{"formula": "amorphous InGaZnO_x (In/Ga/Zn molar ratio 2/1/3)", "case": "Ga atom (bonded to 5 O at 1.88 to 2.01 Å), defect-free quenched configuration #1", "xc": "HSE06 on r2SCAN geometries", "remark": "such values missed their lab check; a learned potential made the glass", "⁷¹Ga quadrupolar coupling constant C_Q [MHz]": 22.7}
{"formula": "isolated neutral Co–In atom pair", "case": "lowest-energy electronic solution found, vs. two non-interacting atoms", "xc": "scalar-relativistic CCSD(T)", "remark": "not checked against measurements", "interatomic potential energy U(r) at r = 0.8 Å [eV]": 373.1, "interatomic potential energy U(r) at r = 0.9 Å [eV]": 237.4, "interatomic potential energy U(r) at r = 1 Å [eV]": 153.0, "interatomic potential energy U(r) at r = 1.1 Å [eV]": 98.99, "interatomic potential energy U(r) at r = 1.3 Å [eV]": 41.56, "interatomic potential energy U(r) at r = 1.5 Å [eV]": 17.16}
{"formula": "a-GaZnO (Ga:Zn = 1:1)", "case": "Ga atom (bonded to 4 O; 2.51 Å from the defect) at an O vacancy holding one H (charge +1; as H on metal; the missing O was bonded to 2 Ga and 2 Zn; nearest metals Ga at 1.8 Å, Zn at 2.0 Å, Ga at 2.5 Å, Zn at 2.7 Å and Zn at 2.9 Å)", "xc": "r²SCAN", "remark": "such values missed their lab check; a learned potential made the glass", "⁷¹Ga quadrupolar coupling constant C_Q [MHz]": 16.4, "EFG tensor asymmetry": 0.68}
{"formula": "methylated amorphous SiO2 with 2.8 × 10¹⁴ Si-CH3/cm² and 1.4 × 10¹⁴ OH/cm² (SiOCH model)", "case": "reaction O-H* + Ru(dmpd)2 → O-Ru(dmpd)* + Hdmpd (Ru(dmpd)2 = bis(2,4-dimethylpentadienyl)ruthenium), 1.45 nm² supercell, gas pressure 10 Pa", "xc": "transition-state theory on ωB97M-V//r2SCAN+rVV10", "remark": "not checked against measurements; one patch of a glass that a learned potential made; the slab may have a lower form", "Ea,des of the gaseous product at 250 °C (Arrhenius) [eV]": 1.39, "log10 k_des (k_des in s⁻¹) for the gaseous product at 250 °C": 6.5}
{"formula": "alpha-trisilicon tetranitride", "case": "substitutional Re on the Si site (ReSi), 6c site, 4-fold coordinated by nitrogen, average site–N distance 1.74 Å", "xc": "DD-RSH-CAM", "closest rhenium–nitrogen distance, charge state 0 [Å]": 1.88, "displacement of Re from the lattice site in charge state 0 [Å]": 0.33, "closest rhenium–nitrogen distance, charge state -1 [Å]": 1.90, "displacement of Re from the lattice site in charge state -1 [Å]": 0.40, "closest rhenium–nitrogen distance, charge state -3 [Å]": 2.03, "displacement of Re from the lattice site in charge state -3 [Å]": 0.49}
{"formula": "SiCl3I* → SiCl3* + I* on Co/Si-terminated CoSi(100)", "xc": "r2SCAN+rVV10//rev-vdW-DF2", "remark": "not checked against measurements; the slab's lower magnetic state isn't used", "reaction energy E_rxn, non-interacting separate adsorbates [eV]": -1.41}
{"formula": "an extra Ga atom in organosilicate glass (SiCOH) with CH2 as a quarter of its bridges", "case": "mean over cells' lowest sites", "xc": "HSE06 on r2SCAN geometries", "remark": "not checked against measurements; the glass is a bond-switching model", "(3+/+) transition level above the valence band [eV]": 0.29, "(+/0) donor level above the valence band [eV]": 4.25}
{"formula": "molybdenum", "sg": "Im-3m", "case": "substitutional P (Mo site) at the 1/2⟨111⟩ dislocation of screw character, b = 1/2⟨111⟩, ξ ∥ ⟨111⟩, defect repeated periodically every 8.1 Å along the line", "xc": "GGA-PBEsol", "remark": "the same calculation in r2SCAN missed its lab check in other metals", "defect–dislocation interaction energy, with attraction counted as positive [eV]": 0.90}
{"formula": "bare Cu(111) surface", "case": "methoxo(methyl)bis(methylcyclopentadienyl)hafnium adsorbed on a full inhibitor layer of acetic acid (bound by AcOH → C2H3O2* + ½ H2; 6.7 per nm²), less one molecule per cell,, 1.48 nm² surface unit cell", "xc": "r2SCAN+rVV10", "remark": "the inhibitors move aside, over an unknown barrier", "closest approach of the molecule's H to any inhibitor O atom [Å]": 2.41, "height of the precursor Hf atom above the topmost heavy atom of the undisturbed layer [Å]": 3.6, "net Bader charge of the adsorbed molecule [e]": 0.01}
{"formula": "gaseous GaMe2(NC4H8)", "case": "name: dimethyl(pyrrolidino)gallium", "xc": "PBE0-D3(BJ)//ωB97X-D3(BJ)", "remark": "not checked against measurements", "IE_ad [eV]": 7.00}
{"formula": "reaction 3/4 [AlH(CH3)2]2(g) + 1/2 [RhCl3]2(g) → Rh(s) + 3/2 Al(CH3)Cl2(g) + 3/2 CH4(g)", "xc": "ωB97M(2) with measured sublimation enthalpies", "remark": "the same calculation in ωB97M-V missed its lab check", "heat of reaction at 298 K (ΔH) [eV]": -6.06}
{"formula": "a-SiO2/a-InGaZnO4 stack (model 2)", "case": "model's 3 O atoms bonded to three Ga and one In in the amorphous InGaZnO4 in a stack", "xc": "PBEsol on HSE06 geometries", "remark": "atoms' shifts narrowly missed their lab check; one small model of the interface", "average O 1s binding-energy shift in the initial-state approximation, referenced to the mean of the oxygen atoms inside the amorphous InGaZnO4 [eV]": 0.42, "minimum O 1s binding energy shift without final-state screening, measured from the average line inside the amorphous InGaZnO4 [eV]": 0.22, "max initial-state ΔEB(O 1s) relative to the average EB inside the amorphous InGaZnO4 [eV]": 0.80}